First-principles data

* amorphous HfO2 with 6.7 F per nm², reaction HfCl4 → HfCl3* + Cl*, 1.19 nm² cell, gas at 10 Pa: transition-state theory on rev-vdW-DF2//r2SCAN+rVV10 (remark: this method missed its lab check on sticking probabilities; a lower path may exist; an unconfirmed saddle; includes a rearrangement of the surface; one patch of a glass that a learned potential made; the saddle may be that of another motion; the slab has a lower form; with estimated vibrations) activation energy for reaction out of the adsorbed state from the Arrhenius equation at 250 °C 0.50 eV, log10 k_fwd (k_fwd in s⁻¹, adsorbed reactant) at 250 °C 7.9, log10(r_fwd / s⁻¹) per site at 250 °C, reverse reaction neglected 4.1